compound	space group	method	result
ZnAuSrGe2	No. 119	DFT (r2SCAN)	mean net atomic charge of Sr from Bader analysis 1.41 e; mean net atomic charge of Au from Bader analysis -0.80 e; mean net atomic charge of Zn from Bader analysis 0.26 e; mean net atomic charge of Ge from Bader analysis -0.43 e
CuTc2Zr3	No. 123	DFT (r2SCAN)	mean net atomic charge of Zr from Bader analysis 1.35 e; mean net atomic charge of Tc from Bader analysis -1.46 e; mean net atomic charge of Cu from Bader analysis -1.14 e
Mg2Bi3Sb3O14	No. 166	DFT (r2SCAN)	mean net atomic charge of Bi from Bader analysis 2.01 e; mean net atomic charge of Mg from Bader analysis 1.77 e; mean net atomic charge of Sb from Bader analysis 3.09 e; mean net atomic charge of O from Bader analysis -1.35 e
Cu2PbCs2Cl6	No. 12	r²SCAN+rVV10	mean net atomic charge of Cs from Bader analysis 0.88 e; mean net atomic charge of Pb from Bader analysis 1.30 e; mean net atomic charge of Cu from Bader analysis 0.60 e; mean net atomic charge of Cl from Bader analysis -0.71 e
YNaTe2	No. 166	r²SCAN+rVV10	mean net atomic charge of Na from Bader analysis 0.86 e; mean net atomic charge of Y from Bader analysis 1.88 e; mean net atomic charge of Te from Bader analysis -1.37 e
Co4CaB4	No. 86	DFT (r2SCAN)	mean net atomic charge of Ca from Bader analysis 1.39 e; mean net atomic charge of Co from Bader analysis 0.02 e; mean net atomic charge of B from Bader analysis -0.37 e
Ag2VO6As	No. 2	DFT (r2SCAN)	mean net atomic charge of Ag from Bader analysis 0.73 e; mean net atomic charge of V from Bader analysis 2.29 e; mean net atomic charge of As from Bader analysis 2.83 e; mean net atomic charge of O from Bader analysis -1.10 e
Co4ZrY	No. 216	DFT (r2SCAN)	mean net atomic charge of Y from Bader analysis 1.46 e; mean net atomic charge of Zr from Bader analysis 1.35 e; mean net atomic charge of Co from Bader analysis -0.70 e